{"compound": "(10-10) CaZnO2 surface", "space_group": "P3121, trigonal", "system": "11.0 Å film", "method": "DFT-r2SCAN", "surface energy [J m⁻²]": 1.1}
{"compound": "(11-20) CoPtNiSi3 surface", "space_group": "R3m, rhombohedral", "system": "3.7 Å film", "method": "DFT-HSE06", "remark": "doubtful: it includes the strain energy of another functional's geometry", "surface energy [J m⁻²]": 1.6}
{"compound": "(001) ScGa2AlO6 surface", "space_group": "C2/c, monoclinic", "system": "10.3 Å film", "method": "DFT-PBEsol", "surface energy [J m⁻²]": 1.4}
{"compound": "Mg4In4Sn", "space_group": "I4/mmm", "system": "(001) surface, 6.6 Å film", "method": "HSEsol", "remark": "doubtful: it includes the strain energy of another functional's geometry", "surface energy [J m⁻²]": 0.7}
{"compound": "(11-20) FeCo5Pd2 surface", "space_group": "P3m1, trigonal", "system": "3.8 Å film", "method": "MACE-MPA-0 (machine-learned potential)", "surface energy [J m⁻²]": 2.1}
{"compound": "(100) SrZnAsF surface", "space_group": "P4/nmm, tetragonal", "system": "4.1 Å film", "method": "DFT-r2SCAN", "surface energy [J m⁻²]": 0.7}
{"compound": "(110) Ca3SnSe4 surface", "space_group": "P4/mmm, tetragonal", "system": "11.8 Å film", "method": "DFT-PBEsol", "surface energy [J m⁻²]": 0.4}
{"compound": "(001) La3GeS2 surface", "space_group": "Immm, orthorhombic", "system": "12.5 Å film", "method": "MACE-MPA-0 (machine-learned potential)", "surface energy [J m⁻²]": 0.8}
{"compound": "(010) Y2Ni3B6 surface", "space_group": "Cmmm, orthorhombic", "system": "4.3 Å film", "method": "DFT-r2SCAN", "surface energy [J m⁻²]": 2.9}
{"compound": "(100) ordered Cs0.5Rb0.5SbS2 surface", "space_group": "C2, monoclinic", "system": "15.8 Å film", "method": "DFT-r2SCAN", "surface energy [J m⁻²]": 0.2}
{"compound": "(101) Au2SiTe4 surface", "space_group": "I-42m, tetragonal", "system": "10.4 Å film", "method": "r²SCAN+SOC", "remark": "doubtful: it includes the strain energy of another functional's geometry", "surface energy [J m⁻²]": 0.2}
{"compound": "(100) Ti5Zn2Al surface", "space_group": "I4/mmm, tetragonal", "system": "4.0 Å film", "method": "DFT-PBEsol", "surface energy [J m⁻²]": 1.9}
{"compound": "(100) ZrRhAg2 surface", "space_group": "I4/mmm, tetragonal", "system": "5.7 Å film", "method": "DFT-HSE06", "remark": "doubtful: it includes the strain energy of another functional's geometry", "surface energy [J m⁻²]": 1.8}
{"compound": "(010) Ti2W surface", "space_group": "P21/m, monoclinic", "system": "4.5 Å film", "method": "DFT-r2SCAN", "surface energy [J m⁻²]": 2.3}
{"compound": "(110) NiCu3 surface", "space_group": "P4/mmm, tetragonal", "system": "5.3 Å film", "method": "DFT (LDA)", "remark": "doubtful: it includes the strain energy of another functional's geometry", "surface energy [J m⁻²]": 2.2}
{"compound": "(110) ordered Sr1.5Ca0.5Zn surface", "space_group": "P4/mmm, tetragonal", "system": "5.5 Å film", "method": "r²SCAN+SOC", "surface energy [J m⁻²]": 0.5}